Calculated properties

- WCoSr2S6 (Fm-3m): LDA net magnetization 0.13 μ_B/atom
- Pt5CoPdMn (Pmm2), on the lattice of MnPdCoNi5: PW91 net magnetization 0.59 μ_B/atom
- MgFeClBr3, sheet: PBEsol net magnetization 0.67 μ_B/atom
- PdPtFe2 (Cmmm), on the lattice of Fe2PtNi: r2SCAN net magnetization 1.66 μ_B/atom
- MnTe (Cmcm), -3% uniaxial strain along [010]: PBE net magnetization 0.00 μ_B/atom
- fcc Co, spins ferromagnetic: PBE net magnetization 1.61 μ_B/atom; vs observed: Co (fcc, Fm-3m): saturation moment per atom = 1.7 μB (bulk phase value)
- Co9NbTaTi (Amm2), +1% uniaxial strain along [100]: PBE (remark: doubtful) net magnetization 0.35 μ_B/atom
- NiPdCo2 (Cmmm): PBEsol net magnetization 1.13 μ_B/atom
- NbVO4 (I-4m2): PBEsol net magnetization 0.30 μ_B/atom
- CrRb2F6 (Fm-3m), +3% biaxial strain in the (001) plane: PBEsol net magnetization 0.22 μ_B/atom
- Ni2AgCo (P6/mmm), on the lattice of CoAgCu2: PBEsol net magnetization 0.81 μ_B/atom
- Cu3Pd3CoMn (Pmm2): PBEsol net magnetization 0.86 μ_B/atom
- LaSbFe2O6 (R3): PBE net magnetization 0.60 μ_B/atom
- AlFeMnAs (P2_1), +2% uniaxial strain along [100]: WC net magnetization 0.79 μ_B/atom
- ZnMn2CdTe4 (Pm): PBE net magnetization 1.25 μ_B/atom
- Ir2Co (P-3m1), +3% biaxial strain in the (0001) plane: LDA net magnetization 0.48 μ_B/atom
- Pt2FeMn (Pmmm): r2SCAN net magnetization 0.00 μ_B/atom
- WNi (P4/mmm), on the lattice of NiFe: WC net magnetization 0.00 μ_B/atom
- SmBCO (Cu3SmBa2O7), -3% biaxial strain in the (001) plane: PBEsol net magnetization 0.35 μ_B/atom
- CsCl-type ZrCu: PBEsol (remark: doubtful) net magnetization 0.11 μ_B/atom
- PtMnSb (F-43m): PBEsol net magnetization 1.34 μ_B/atom; vs observed: saturation moment per atom = 1.38 μB (C1b, 0 K, slowly cooled from 850 C, ordered)
- SrCaFe2O6 (P4/mmm), +3% biaxial strain in the (100) plane: revPBE net magnetization 0.74 μ_B/atom
- ReHfS2Se2 (P-6m2), on the lattice of MoReS2Se2: PBE+D3(BJ) net magnetization 0.08 μ_B/atom
- TiBr2 (Fm-3m): PBE net magnetization 0.67 μ_B/atom
- Sn4Cr3PbO12 (Im-3): PBE+U net magnetization 0.20 μ_B/atom
- Mn4ZnCdO8 (F222), +3% biaxial strain in the (001) plane: LDA+U net magnetization 0.00 μ_B/atom
- Mn3SSe2 (C2/m), +1.5% biaxial strain in the (010) plane: LAK net magnetization 0.00 μ_B/atom
- Mn2STe (P3m1): HSEsol (remark: not the ground state) net magnetization 2.50 μ_B/atom
- NiPdPtFe (Pmmm): WC net magnetization 1.15 μ_B/atom
- NiRbP3O9 (R3): optB86b-vdW+U net magnetization 0.14 μ_B/atom
- VLaSe4 (P2/m): rVV10 net magnetization 0.25 μ_B/atom
- AlInCo4Fe2 (R-3m), +2.4% biaxial strain in the (0001) plane: PBEsol net magnetization 1.26 μ_B/atom